Simulation summary

Task: estimate the DFT-LDA result for a 2D sheet of MoSTe (remark: doubtful).
Answer: VBM depth below vacuum 5.9 eV

Q: What does DFT (PBEsol) give for SiGe5N8 [I-4]?
A: The bulk elastic modulus is 203 GPa.

Q: What does DFT (PBEsol) give for W substituting for In in InGaO3 [R3c] (1 in 8) (remark: doubtful)?
A: The substitution energy is 1.8 eV.

Q: What does DFT (PBE) give for As substituting for Si in Zr3Cu4Si2 [P-62m] (16.7% As)?
A: The N(E) within ~0.4 eV of EF is 0.420 states/eV per atom.

Task: estimate the DFT (r2SCAN) result for HfZrN2 [Pmma].
Answer: N(E) within ~0.4 eV of EF 0.244 states/eV per atom

Q: What does PET-OMAD-S (machine-learned potential) give for GaBAsSb(11-20) [R3m] (d_slab = 3.8 Å)?
A: The surface formation energy is 0.6 J/m2.

Q: What does HSE06@PBE give for a sheet of CaH2O2 [P-3m1] (4 layers)?
A: The VBM depth below vacuum is 6.2 eV.

Task: estimate the DFT (PBE) result for Mg2SnSiN4 [I-4].
Answer: electron effective mass 0.25 m_0

Q: What does DFT (PBE) give for LiNaAg2O2 [C2/c]?
A: The vt (polycrystal) is 1.808 km/s and the Debye temperature ΘD from the average sound velocity is 246.8 K.

Task: estimate the DFT (PBEsol) result for TiSiN2O [Cc] (remark: without LO-TO splitting).
Answer: maximum zone-center phonon frequency (no LO-TO splitting) 948 cm-1

Task: estimate the DFT (PBE) result for Hf2CN(1 1 0) [P4/mmm] (d_slab = 6.8 Å).
Answer: electron work function 2.7 eV

Q: What does DFT (PBEsol) give for fct CoPt(1 1 0) (d_slab = 5.6 Å)?
A: The mean nearest-neighbor separation is 2.586 Å, the distance between the top and bottom atomic planes of the slab is 3.726 Å and the shortest interatomic distance is 2.565 Å.